## In₆AlAsSb₆ (Imm2)
r²SCAN results
density: 5.428 g/cm³
mean distance to the nearest neighbour: 2.744 Å
lattice constant a: 4.551 Å
lattice constant b: 31.96 Å
lattice constant c: 6.399 Å
mean distance from In to its 4 nearest neighbours: 2.812 Å

## CaTiGa (P4/nmm)
HSE results
bulk modulus: 52 GPa

## monoclinic arsenic(III) telluride, -1.5% uniaxial strain along [001]
SevenNet-l3i5+D3(BJ) (machine-learned potential) results
lowest optical phonon at the zone centre (negative if imaginary): 36.26 cm⁻¹

## CoCuGa₂ (I4̄m2)
r²SCAN results
lowest optical phonon at the zone centre (negative if imaginary): 120.7 cm⁻¹

## In4BiSb3 (I4mm), at 1 GPa
GGA-PBEsol results
lowest optical phonon at the zone centre (negative if imaginary): 33.38 cm⁻¹

## AlGa₂NAs₂ (Imm2), +0.75% uniaxial strain along [100]
GGA-PBEsol results
calculated band gap: 0.00 eV

## InAl₃P₃Sb (Pmm2), -1.5% biaxial strain in the (001) plane
HSE results
calculated band gap: 1.36 eV

## In4NPAs2 (R3m), -1% uniaxial strain along [1-100]
HISS results
volume: 23.7 Å³ per atom